Simulation summary

r²SCAN+rVV10 run on melt-quenched amorphous 75Ta2O5·25La2O3 (remark: a learned potential made the glass) finished: density = 7.59 g/cc